DFT results

When NaLi$_3$CrSbO$_6$ (C2) is calculated with r²SCAN+U, the formation energy is -2.16 eV per atom. When Ta$_{13}$Nb$_3$ (Amm2) is calculated with r2SCAN meta-GGA, the electrons per atom (filled shells, Ta 5d) is 4.0, the band centre from the Fermi level (filled shells, Ta 5d) is -1.70 eV, the electrons per atom (filled shells, Nb 4d) is 4.3 and the band centre from the Fermi level (filled shells, Nb 4d) is -1.69 eV. We ran r2SCAN meta-GGA on Sr$_2$Au$_4$Sn$_3$Bi (P$\bar{4}$m2) and found that its formation energy is -0.56 eV per atom. We ran r2SCAN meta-GGA on YPd$_8$In$_2$ (C2/m) and found that its states at the Fermi level is 0.43 per eV per atom.